According to r2SCAN+SOC, marcasite iron ditelluride has a computed lowest direct bandgap of 0.934 eV.

At the WC level, Sr2HfTiO6 (Amm2) (+4.5% shear strain between [001] and [100]) shows a directionally averaged hole effective mass (harmonic mean) of 1.345 m₀.

According to DFT-PBEsol, VRuSi (P31m) (on the lattice of WRuSi) has a net spin moment of 0.16 μ_B/atom.

According to PBE+D3(BJ), HfSeS (P-3m1) (+1.5% biaxial strain in the (0001) plane) has a directionally averaged hole effective mass (harmonic mean) of 0.270 m₀, an E_strain of 4.788 meV per atom and an average of the two in-plane principal stresses (tension taken as positive) of 2.174 GPa.

According to LDA (VWN), WSbF (P-6m2) (at 1 GPa) has a density of states N(E) averaged over approximately EF ± 0.2 eV of 1.071 states/eV per atom.

According to DFT-PBEsol, Ni₃Au₃Sn₂ (Pm) (-0.5% biaxial strain in the (001) plane) has an E_strain of 0.152 meV per atom and an average of the two in-plane principal stresses (tension taken as positive) of -0.296 GPa.

According to DFT-PBE, Cs₃IBr₂ (P-6m2) has a C33 of 19.99 GPa, a C44 of 5.08 GPa, a polycrystalline Poisson's ratio ν (Hill average) of 0.305, an aggregate compressional wave velocity VP of 2.049 km s⁻¹, a vt (polycrystal) of 1.084 km s⁻¹ and an elastic-constant Debye temperature TD of 95.70 K.

At the SevenNet-l3i5 (machine-learned potential) level, In₃GaAlSb₅ (Cm) shows a formation energy from the elements of -0.13 eV atom⁻¹.

At the DFT-PBE level, In2GaAlSe6 (R3) shows a density of 5.519 g/cm3, a mean nearest-neighbour distance of 2.581 Å, a lattice parameter a of 6.772 Å, a lattice constant c of 18.19 Å and an average Se-site bond length (4 nearest neighbors) of 2.716 Å.

At the PET-MAD-S 1.6 (machine-learned potential) level, Sc₃GaP₄ (Cm) (remark: without LO-TO splitting) shows a highest phonon wavenumber at q = 0 (without LO–TO splitting) of 357 1/cm.

At the DFT-PBEsol level, CaAgCoAs₂ (I-4m2) (-0.75% biaxial strain in the (110) plane) (remark: not the ground state) shows a net spin moment of 0.17 μ_B/atom.

According to PBE+D3(BJ), scandium monoselenide (P-3m1) (+2% biaxial strain in the (0001) plane) has a density of states N(E) averaged over approximately EF ± 0.4 eV of 0.466 states/eV per atom, an E_strain of 6.118 meV per atom and an average of the two in-plane principal stresses (tension taken as positive) of 2.235 GPa.

At the DFT-PBE level, InAlAsSb (R3m) (-1.2% biaxial strain in the (0001) plane) shows a lattice parameter a of 4.344 Å, a lattice constant c of 21.54 Å, a density of 4.790 g/cm3, a mean nearest-neighbour distance of 2.575 Å, a minimum first-shell coordination distance d_min of Al of 2.477 Å and a longest Al–neighbour distance in the first coordination sphere of 2.673 Å.

According to DFT-PBEsol, Sc₂FeBiO₆ (R3) has a formation energy from the elements of -2.37 eV atom⁻¹.

At the WC level, trinickel silicide (Pm-3m) shows a Fermi-surface average of vF of 1.680 10⁵ m/s.

At the DFT-PBEsol level, NaLiBi2O6 (R32) shows a CBM effective mass of 0.57 m₀.

At the DFT-PBEsol level, tantalum(V) oxide (Pmmn) shows a lowest q = 0 optical phonon frequency ν_opt (minus sign if imaginary) of 14.95 1/cm, a mean electronic dielectric constant ε∞ of 5.491 and an orientationally averaged refractive index in the long-wavelength limit of 2.343. In the lab, Ta2O5 (phase not stated) shows an electronic permittivity of 4.84 (from refractive index squared) and a refractive index of 2.24 (single crystal, at 514.5 nm).

According to SevenNet-l3i5 (machine-learned potential), ZnSiS₃ (Cc) (+3% uniaxial strain along [001], other dimensions held) has an E_strain of 4.831 meV per atom and a uniaxial stress σ (positive in tension) of 2.328 GPa.

According to DFT-PBE, HfReS2Te2 (Imm2) (+1% biaxial strain in the (001) plane) has a longest Hf–neighbour distance in the first coordination sphere of 2.477 Å and a (001) out-of-plane strain of -1.112 %.

According to DFT-PBE, NaLiS₂ (P3m1) (P3m1 order with 75% unlike pairs) has a formation energy from the elements of -0.88 eV atom⁻¹.

At the DFT-PBE level, PtCuGa (F-43m) (on the lattice of PtCuAl) shows a density of states N(E) averaged over approximately EF ± 0.2 eV of 0.429 states/eV per atom and a Fermi-surface average of vF of 8.890 10⁵ m/s.

At the DFT-PBEsol level, InGa3Al2N6 (Cm) (-1% uniaxial strain along [100]) shows a lattice parameter a of 11.76 Å, a b-axis lattice constant of 3.213 Å, a lattice constant c of 7.659 Å, a density of 5.491 g/cm3, a mean nearest-neighbour distance of 1.925 Å and a minimum first-shell coordination distance d_min of In of 2.079 Å.

At the DFT-PBEsol level, Mn₅Co₄Pd (P4/m) shows a computed band gap of 0.00 eV.

According to DFT-PBE, an atomically thin sheet of HfSTe (+1% biaxial strain in its plane) (remark: without LO-TO splitting) has a highest phonon wavenumber at q = 0 (without LO–TO splitting) of 276 1/cm.

At the PBE+U level, Li₆Fe₅CoO₁₂ (C2/m) shows a formation energy from the elements of -1.89 eV atom⁻¹.

According to DFT-HSE06, Zn₂TeSe (P-6m2) (at 3 GPa) has a computed lowest direct bandgap of 0.568 eV. In the lab, ZnSe0.5Te0.5 (alloy, F-43m) at ambient pressure shows a band gap of 2.12 eV.

At the DFT-PBEsol level, In₅GaAl₂N₈ (Cm) (-1.2% biaxial strain in the (001) plane) shows a directionally averaged hole effective mass (harmonic mean) of 0.273 m₀, an E_strain of 3.347 meV per atom and an average of the two in-plane principal stresses (tension taken as positive) of -3.192 GPa.

According to DFT-PBEsol, AuCu₃Sn₄ (Pmma) (+2% biaxial strain in the (001) plane) has a density of states N(E) averaged over approximately EF ± 0.4 eV of 0.347 states/eV per atom, an E_strain of 6.257 meV per atom and an average of the two in-plane principal stresses (tension taken as positive) of 2.635 GPa.

According to DFT-PBEsol, an atomically thin sheet of VMoSe₂Te₂ has a mean nearest-neighbour distance of 2.558 Å, a thickness excluding van der Waals radii of 3.882 Å, a lattice parameter a of 3.269 Å, a b-axis lattice constant of 6.068 Å and an average V-site bond length (8 nearest neighbors) of 2.619 Å.

At the PET-OMat-S (machine-learned potential) level, Y2Pd2BiSb (R3m) shows a lowest q = 0 optical phonon frequency ν_opt (minus sign if imaginary) of 68.47 1/cm.

According to DFT (LDA), disodium oxide (Pn-3m) (at 2 GPa) has a computed band gap of 0.70 eV.

According to PBE+D3(BJ), trigonal antimony(III) iodide (+0.5% biaxial strain in the (0001) plane) (remark: without LO-TO splitting) has a highest phonon wavenumber at q = 0 (without LO–TO splitting) of 163 1/cm. Experiment gives unstrained SbI3 (R-3) a highest zone-centre phonon of 177 cm⁻¹ (powder, Au mode, dispersed in Nujol, infrared absorption).